1. SiC (F-43m), interstitial Li at the perfect screw dislocation, Burgers vector 1/2⟨110⟩, line along ⟨110⟩, core structure: glide set, reconstructed with a double period, one defect per 12.3 Å of line: dielectric-dependent r2SCAN hybrid on r2SCAN geometries (remark: the same calculation in r2SCAN missed its lab check in Si) defect–dislocation interaction energy at defect charge q = +1, with attraction counted as positive 0.73 eV